{"formula": "monoclinic F8 Fe1 Pd2", "sg": "C2/m, #12", "xc": "r2SCAN+U", "remark": "has imaginary modes; may be too low, without LO-TO splitting", "high-frequency edge of the phonon DOS [1/cm]": 614}
{"formula": "Sr5CaO6", "sg": "C2/m", "case": "at 600 K", "xc": "r²SCAN", "ω at 50% κph accumulation [1/cm]": 53, "ω at 90% κph accumulation [1/cm]": 141}
{"formula": "monoclinic Ag1 O4 Te1", "sg": "P21/c, #14", "xc": "r²SCAN", "ΔEf [eV atom⁻¹]": -0.7}
{"formula": "hexagonal Al1 Si1 Sr1", "sg": "P-6m2, #187", "xc": "r²SCAN", "high-energy cut-off of the phonon spectrum [meV]": 54}